r2SCAN run on RuSi [Pm-3m], niobium hopping between interstitial positions finished: local magnetic moment on Nb in the most stable configuration = 0 Bohr magnetons, ΔV_rel (ground state) = 32.6 Å^3, shortest Nb-Si distance in the lowest-energy state = 2.57 Å, shortest Nb-Ru distance in the lowest-energy state = 2.65 Å
r2SCAN run on B2Zr [P6/mmm], added Nb atom, having taken the site of one B, which it pushed off finished: local magnetic moment on Nb = 0 Bohr magnetons, relaxation volume = 32.4 Å^3, nearest Nb–B separation = 2.02 Å, nearest Nb–Zr separation = 2.52 Å